Computed values

Crystal, Space group, System, Theory, Mean distance from B to 3 N neighbours (for the defect's B) [Å], Mean distance from O to 2 Si neighbours (for the defect's O) [Å]
β-Si3N4, P63/m, "B on Si's site next to O on N's site, charge 0, Cs symmetry", HSE06 at r²SCAN's lattice, 1.493, 1.646